{"formula": "BaNiSi3O9", "sg": "P-6c2", "xc": "DFT (r2SCAN)", "density [g/cm^3]": 3.98, "E_compound − E_competing phases [meV/atom]": 57, "cohesive energy [eV/atom]": 5.90}
{"formula": "Ba5CaO6", "sg": "P-3m1", "xc": "DFT (r2SCAN)", "density [g/cm^3]": 5.71, "cohesive energy [eV/atom]": 5.22}
{"formula": "KBePS4", "sg": "I-4", "xc": "r²SCAN+rVV10", "density [g/cm^3]": 2.15, "E_compound − E_competing phases [meV/atom]": -2, "cohesive energy [eV/atom]": 3.88}
{"formula": "BaAu2I4", "sg": "I4_1/a", "xc": "r²SCAN+rVV10", "density [g/cm^3]": 6.54, "E_compound − E_competing phases [meV/atom]": 66, "cohesive energy [eV/atom]": 3.09}
{"formula": "Sm2O2(SO4)", "sg": "C2/c", "lab value": "density = 6.45 g/cm³ (X-ray density)", "xc": "DFT (r2SCAN)", "density [g/cm^3]": 6.32, "E_compound − E_competing phases [meV/atom]": -100}
{"formula": "KIrGe", "sg": "Cmcm", "xc": "DFT (r2SCAN)", "density [g/cm^3]": 5.62, "E_compound − E_competing phases [meV/atom]": 12, "cohesive energy [eV/atom]": 4.31, "electronic density of states at the Fermi level N(EF) [per eV per atom]": 0.21}
{"formula": "rock-salt InSe", "sg": "Fm-3m", "lab value": "InSe (rhombohedral, R3m): density = 5.53 g/cm³", "xc": "DFT (r2SCAN)", "density [g/cm^3]": 6.39, "E_compound − E_competing phases [meV/atom]": 134, "cohesive energy [eV/atom]": 3.01, "electronic density of states at the Fermi level N(EF) [per eV per atom]": 0.51}
{"formula": "YRuSi2", "sg": "P2_1/m", "xc": "DFT (r2SCAN)", "density [g/cm^3]": 5.79, "E_compound − E_competing phases [meV/atom]": -2, "cohesive energy [eV/atom]": 5.84, "electronic density of states at the Fermi level N(EF) [per eV per atom]": 0.37}
{"formula": "RbPd2", "sg": "Fd-3m", "xc": "r²SCAN+rVV10", "density [g/cm^3]": 7.97, "cohesive energy [eV/atom]": 3.17, "electronic density of states at the Fermi level N(EF) [per eV per atom]": 0.637}
{"formula": "RaBaO2", "sg": "R-3m", "xc": "DFT (r2SCAN)", "density [g/cm^3]": 7.33, "E_compound − E_competing phases [meV/atom]": 5, "cohesive energy [eV/atom]": 4.93}
{"formula": "SrAl4", "sg": "I4/mmm", "lab value": "density = 2.948 g/cm³ (X-ray density)", "xc": "r²SCAN+rVV10", "density [g/cm^3]": 2.94, "E_compound − E_competing phases [meV/atom]": -71, "cohesive energy [eV/atom]": 3.64, "electronic density of states at the Fermi level N(EF) [per eV per atom]": 0.25}
{"formula": "RhBe3", "sg": "Pm-3m", "case": "no spin", "xc": "DFT (PBE)", "density [g/cm^3]": 5.62, "cohesive energy [eV/atom]": 4.62, "electronic density of states at the Fermi level N(EF) [per eV per atom]": 0.40}
{"formula": "Cs3Rb4GdO5", "sg": "P1", "xc": "DFT (r2SCAN)", "density [g/cm^3]": 4.73, "E_compound − E_competing phases [meV/atom]": 9, "cohesive energy [eV/atom]": 3.41}
{"formula": "La3CuGaS7", "sg": "P6_3", "xc": "DFT (r2SCAN)", "density [g/cm^3]": 4.69, "E_compound − E_competing phases [meV/atom]": 25, "cohesive energy [eV/atom]": 5.07, "electronic density of states at the Fermi level N(EF) [per eV per atom]": 0.55}
{"formula": "RbLi3Nb4O8", "sg": "P-3m1", "xc": "DFT (r2SCAN)", "density [g/cm^3]": 5.99, "cohesive energy [eV/atom]": 5.86}
{"formula": "K3LaF6", "sg": "P2_1/c", "xc": "DFT (r2SCAN)", "density [g/cm^3]": 3.11, "E_compound − E_competing phases [meV/atom]": 64, "cohesive energy [eV/atom]": 4.70}